Calculated properties

Zr on La's site next to interstitial H in hexagonal La2O3 (space group P-3m1) (charge -2, atom: O with 1 Zr at 2.13 Å and 4 La at 2.73 to 2.75 Å, 2.1 Å from the defect) was studied in r²SCAN, where its net Bader charge on O in the ground state equals -1.43 e and its O Bader charge variation ΔQ with respect to the perfect lattice equals 0.01 e.

Within r²SCAN, the Si_{Al}-La_{Al} associate in corundum (aluminum oxide) (charge +1, atom: O with 1 Si at 1.81 Å and 3 Al at 1.89 to 2.07 Å, 1.8 Å from the defect) is found to have a net Bader charge on O in the ground state of -1.66 e and an O Bader charge variation ΔQ with respect to the perfect lattice of 0.01 e.

An O atom (in a molecule with no bond to the surface; bonded to H and P; donating an H bond to O; one of 2 alike) of intact adsorbed BuPO3H2 on trimethylsilylated α-cristobalite SiO₂(101) (2.4 OSiMe3/nm², 2.4 OH/nm²) (0.61 nm⁻² coverage) was studied in r2SCAN on r2SCAN+rVV10 geometries (remark: one of several forms of this termination), where its net Bader charge of the oxygen atom in the ground state equals -1.49 e, its Bader charge of O with the core hole (hole charge included) equals -0.87 e, its number of electrons gained by the adsorbate on core-hole formation from Bader analysis, which overestimates the charge transfer equals 0.12 and its spread of the O 1s initial-state shifts across like atoms (highest minus lowest) equals 0.07 eV.

The Mg_{Hf}-In_{Hf} associate in monoclinic hafnia (space group P2₁/c, no. 14) (net charge -1 e) was studied in r²SCAN, where its Bader charge of one O atom 3.0 Å from the defect center (higher value of the 2 types at that distance) equals -0.77 e, its mean net Bader charge of 2 oxygen atoms located 3.1 Å from the center of the defect (algebraically lower of 2 site types there) equals -1.33 e, its Bader charge of one O atom 3.1 Å from the defect center (higher value of the 2 types at that distance) equals -1.28 e, its O Bader charge (one atom, 3.8 Å from the defect center) equals -1.33 e, its O Bader charge (one atom, 3.9 Å from the defect center) equals -1.37 e and its Hf Bader charge (one atom, 4.4 Å from the defect center) equals 2.64 e.